Compound	Space group	System	Theory	Remark	γ_surf [J m⁻²]
tetragonal Fe₂Ni₃(001) slab	I4/mmm	-	r²SCAN	-	2.41
LaPtIn	P-62m	(11-20) surface	r²SCAN	-	1.07
NbMo4	C2/m	(40-1) surface	r²SCAN	-	2.91
Cu2MgSiS4	Pmn21	(120) surface	r2SCAN+rVV10	-	0.50
Fe6Si2B	P-62m	(21-31) surface	r²SCAN	-	2.37
Ti2InN	P63/mmc	(10-10) surface	r²SCAN	-	1.49
monoclinic Y₆IrS₅(131) slab	C2/m	-	r²SCAN	-	0.81
orthorhombic V₄C₃(201) slab	Cmmm	-	r²SCAN	-	1.82
Sr2Ga2O5	Pbca	(100) surface	r²SCAN	perhaps lowered by a distortion	1.09
Hg2SnSiAs4	I-4	(123) surface	r2SCAN+rVV10	-	0.70
cubic pyrochlore Ca₂Ta₂O₇(111) slab	-	-	r²SCAN	-	1.55
hexagonal Hf₂S(202̄1) slab	P6₃/mmc	-	r²SCAN	-	1.89